Task: estimate the mTASK result for a (010)-oriented MgCdZnTe3 surface [Imm2] (11.2 Å film).
Answer: calculated lowest direct bandgap 3.125 eV